orthorhombic Ti5C4O (space group Immm), (0 0 1) facet, 15.2 Å thick layer; HSEsol (remark: doubtful: it includes the strain energy of another functional's geometry); surface energy per unit area: 3.87 J m-2